Simulation summary

We ran ωB97M-V/SMD//B3LYP-D4 on the first intermediate in the aqueous cleavage of the Si-O bond of Si(OPO(OH)2)(OSiH3)2-OSiH3 (a cluster model of SiO2) by acid hydrolysis with H3O⁺ (3 further explicit waters, etchant at 1 mol/L, associative path; at this point: adduct) and found that its Wiberg index of the scissile Si–O bond to the leaving group is 0.69, its IAO-derived charge of the silicon center is 1.88 e and its IAO charge on the leaving O is -1.00 e.
When a near-interface V_O at the 4H-SiC(0001)/Al₂O₃ interface (0.5 Å into the amorphous Al2O3 from interface 2, the C face, (000-1), of 4H-SiC against Al2O3, at a site bonded to 1 Al + 1 C) is calculated with HSE06 (remark: one site in one model; a metastable level; includes a wider rearrangement of the stack; the carrier is trapped on other atoms nearby; not converged with the cell's size; this method missed its lab check; includes rebonding), the Franck–Condon level for -1 → -2 above the valence band top of 4H-SiC is 2.54 eV, the Franck-Condon shift in the final state of the -1 → -2 charge transition is 1.37 eV and the mass-weighted displacement ΔQ between charge states -1 and -2 is 4.3 amu^½ Å.
When the reaction Co(Me-amd)* → Co(CH3NC(CH3)NCH2)* + H* on Co/Si-terminated CoSi(100) (Me-amd: N,N'-dimethylacetamidinate) is calculated with harmonic transition-state theory on r²SCAN+rVV10//rev-vdW-DF2 (remark: the same calculation in rev-vdW-DF2 missed its lab check on barriers; the energy of spin polarization is rev-vdW-DF2's; the barrier may be too low, as DFT didn't follow the whole path; the slab's lower magnetic state isn't used), the log10(k_f/s⁻¹) at 200 °C is 10.1, the log10(k_f/s⁻¹) at 300 °C is 10.8 and the log10(k_f/s⁻¹) at 400 °C is 11.3.
When atomic F adsorbed on Si-terminated MnP-type RhSi(011) (axes b < a < c) is calculated with optB88-vdW//rev-vdW-DF2 (remark: the same calculation in rev-vdW-DF2 missed its lab check on binding energies), the harmonic ΔG_ads at 200 °C, 10 Pa is -4.47 eV, the harmonic ΔG_ads at 300 °C, 10 Pa is -4.26 eV and the harmonic ΔG_ads at 400 °C, 10 Pa is -4.05 eV.
We ran RPBE + transition-state theory with r²SCAN vibrations on Si_Ni–V_Ni defect complex in NiSi in Pnma, no. 62 (remark: the same calculation in r2SCAN missed its lab check on diffusion in compounds; a lower path may exist) and found that its log10(D_defect,b / cm² s⁻¹) at 300 °C is -17.7.
When Cr substituting for Hf in free-standing monolayer 1T-HfSe₂ is calculated with rev-vdW-DF2 (remark: depends on the cell's size; a lower bound, as the guest's own compounds aren't counted; not checked against measurements), the energy of formation when neutral, hafnium-rich, taking chromium from its bcc crystal is 2.87 eV and the energy of formation when neutral, selenium-rich, taking chromium from its bcc crystal is -0.95 eV.
When the N interstitial in α-Al₂O₃ (spin-1 center in the +1 charge state, symmetry close to C1) is calculated with HSE06 (remark: such values missed their lab check; a lower, rearranged state exists; the ground state is unsure; not corrected for spin contamination), the spin-spin dipolar zero-field splitting parameter D is 33961 MHz and the magnitude of the transverse zero-field splitting from dipolar spin-spin coupling alone is 175 MHz.
When an O atom (neighbours Ga at 1.83 Å (which has 4 O), Ga at 1.87 Å (4 O), Ga at 1.90 Å (4 O); 2.7 Å from the defect) at interstitial H (charge 0; as a hydroxyl; nearest metals Ga at 2.1 Å, Ga at 2.5 Å, Ga at 2.6 Å, Ga at 3.0 Å and Ga at 3.0 Å) in non-crystalline Ga₂O₃ is calculated with r²SCAN (remark: not checked against measurements; a learned potential made the glass; it may ionize in a larger cell; this form is never the stable one in HSE06), the Fermi contact coupling A_iso of ¹⁷O is -106 MHz, the smallest-magnitude ¹⁷O A-tensor principal component is -97.0 MHz, the intermediate-magnitude principal component of the oxygen-17 hyperfine interaction is -97.0 MHz and the ¹⁷O hyperfine coupling A_zz (largest-magnitude principal value) is -124 MHz.
When gaseous Fe(thd)3 (thd: 2,2,6,6-tetramethyl-3,5-heptanedionato) is calculated with ωB97M(2)//PBE0-D3(BJ) (remark: a ground state's spin is unsure), the energy of the doublet relative to the sextet is -26.0 kJ/mol and the energy of the quartet relative to the sextet is 41.0 kJ/mol.
When the reaction MoCl5 → MoCl4* + Cl* at a full inhibitor layer of acetic acid (bound by AcOH + OH* → C2H3O2* + H2O; 4.5 per nm²), less one molecule per cell, on hydroxylated monoclinic ZrO₂ (-111) surface with a bridging OH density of 4.5 nm⁻² (1.33 nm² surface unit cell, gas-phase pressure of 10 Pa) is calculated with transition-state theory on optB88-vdW//r²SCAN+rVV10 (remark: not checked against measurements; a higher saddle may lie on the way; an unconfirmed saddle; the product can fall back, so it assumes a further step that takes 1 s; with estimated vibrations), the lg(r_net / s⁻¹) per site, competing pathways excluded, T = 250 °C is -7.3, the lg(r_net / s⁻¹) per site, competing pathways excluded, T = 400 °C is -8.8 and the lg(r_net / s⁻¹) per site, competing pathways excluded, T = 550 °C is -9.7.
When gaseous ZrH2Cl (name: chlorodihydridozirconium) is calculated with PBE0-D3(BJ)//ωB97X-D3(BJ) (remark: not checked against measurements; a structure keeps a stray imaginary mode; a ground state's spin is unsure), the adiabatic electron affinity is 1.11 eV.
When a 5-atom Cu cluster on W(110), with half a layer of O in threefold hollows (2×1) (lowest form found, unreacted with the surface) is calculated with PBEsol (remark: the same calculation in r2SCAN+rVV10 missed its lab check; a larger cell may hold a lower, longer shape; rests on an intact structure that is metastable against reacting with the surface), the cluster binding energy per atom vs. separated adatoms on the surface (positive = bound) is 0.10 eV, the E_form per atom (vs. bulk metal) is 0.79 eV, the cohesive energy per atom of the adsorbed cluster, including its bonding to the surface, vs. free atoms (positive = bound) is 3.28 eV and the ΔE of fission into supported clusters of size 3 and 2 is -0.56 eV.
When cubic SiC (3C, F-43m) with 6.25% of the silicon atoms replaced by tellurium (3.0×10²¹ cm⁻³) (neutral dopants arranged periodically, fixed undoped r2SCAN cell, without spin-orbit interaction) is calculated with r²SCAN (remark: the same calculation in HSE06 missed its lab check; the Fermi level is uncertain), the Fermi level position with respect to the valence band edge (E_F − E_v) is 2.894 eV.
When C_i at the t-MoSi₂(110)/3C-SiC(111) CSL interface (Si-terminated SiC) (Γ = 1/0.71 atoms/nm², 4:9 interface supercell, twisted by 0.1°, SiC lattice strained -2% and -2.3%) is calculated with r²SCAN (remark: not checked against measurements; an idealized interface, with no sites tried inside the SiC), the E_FS^seg, bulk MoSi₂ interstitial site to MoSi₂ fracture surface (negative if bound) is -4.24 eV.
When gaseous Mo(allyl)(CO)2 (name: (allyl)dicarbonylmolybdenum) is calculated with ωB97X-D3(BJ) (remark: a ground state's spin is unsure), the Hirshfeld charge on Mo is 0.44 e, the allyl ligand charge (Hirshfeld) is -0.13 e, the lowest carbonyl ligand Hirshfeld charge q(CO) is -0.21 e, the most positive Hirshfeld charge on a single CO ligand is -0.10 e, the Hirshfeld spin density on Mo is 0.67 and the Hirshfeld spin population on the allyl ligand is 0.10.
We ran PBEsol on the band of the Si-O stretch of OH bonded to Si (mixed with the bend of OH bonded to Si; motion of the slab's own bonds; 4 modes per cell) at the reacting site before the step O-H* + RuCp2 → O-Ru(C5H5)* + CpH on α-cristobalite SiO₂(101) surface with 4.9 single silanol groups per nm² (slab model with a cell area of 1.6 nm²) (remark: such values missed their lab check in r2SCAN+rVV10) and found that its harmonic band position averaged over modes with intensities as weights is 905 cm⁻¹.